With B3LYP-D4/C-PCM with no outer waters, we obtain for the aqueous [TiO(H₃SiO₄)₂(H₂O)₃] complex (distorted octahedral, singlet, ligand bound by 2 O, protonated at O ×6; ligand, in any protonation state: silicate) a maximum harmonic vibrational wavenumber of 3823 cm-1.
With B3LYP-D4/C-PCM with no outer waters, we obtain for [CeCl(H₂O)₇]³⁺(aq) (SAP geometry, singlet spin state) a maximum harmonic vibrational wavenumber of 3812 cm-1.
With B3LYP-D4/C-PCM with no outer waters, we obtain for the monoanion [Cu(SO₄)(H₂O)₃]⁻ in water solution (roughly tetrahedral, singlet, ligand bound by 1 sulfuryl O; ligand, in any protonation state: sulfate) a maximum harmonic vibrational wavenumber of 3822 cm-1.
Calculations on GaCl₅²⁻ (aq) (singlet, trigonal-bipyramidal structure) with B3LYP-D4/C-PCM with no outer waters yield a maximum harmonic vibrational wavenumber of 311 cm-1.
With B3LYP-D4/C-PCM with no outer waters, we obtain for the aqueous [Zn(C₄H₂O₄)(H₂O)₅] complex (octahedral, singlet, ligand bound by 1 carboxyl O; ligand, in any protonation state: maleate) a maximum harmonic vibrational wavenumber of 3828 cm-1.
With B3LYP-D4/C-PCM with no outer waters, we obtain for the aqueous species Au(OH)(H₂O)₃²⁺ (square planar, S = 0) a maximum harmonic vibrational wavenumber of 3731 cm-1.
With B3LYP-D4/C-PCM with no outer waters, we obtain for aqueous [TiO(C2H2O3)(OH)2]²⁻ (distorted trigonal bipyramidal, singlet, ligand bound by 1 alcohol O and 1 carboxyl O; ligand, in any protonation state: glycolate) a maximum harmonic vibrational wavenumber of 3822 cm-1.
With B3LYP-D4/C-PCM with no outer waters, we obtain for the aqueous [Zn(C₂H₂O₂S)(H₂O)₄] complex (octahedral, singlet, ligand bound by 1 carboxyl O and 1 thiol S; ligand, in any protonation state: thioglycolate) a maximum harmonic vibrational wavenumber of 3829 cm-1.